Cl8CoTl5 in I-4m2, #119 was studied in r2SCAN+U+rVV10, where its hole mass (in the ab plane) equals 3.5 m_e and its hole mass (along c) equals 3.1 m_e.

Within r2SCAN+rVV10, C2H8Li2N8O8 in C2/c is found to have a hole mass (at 4° from [10−1]) of 0.52 m_e and a hole mass (at 30° from the normal to the bc plane) of 2.3 m_e.

O2Te in P-1, #2 was studied in r2SCAN, where its hole mass (at 11° from [1−11]) equals 2.1 m_e, its hole mass (at 23° from [011]) equals 3.4 m_e and its hole mass (at 21° from [11−1]) equals 7.4 m_e.

Within r2SCAN, Ca2MgV2O8·2H2O in P-1, #2 is found to have a hole mass (at 13° from [10−1]) of 2.0 m_e, a hole mass (at 12° from [1−11]) of 5.3 m_e and a hole mass (at 14° from the normal to the ac plane) of 6.6 m_e.